Simulation summary

We ran r2SCAN on Sn2GeSiO8 (space group Cmmm) and found that its mean electron effective mass is 0.26 electron masses.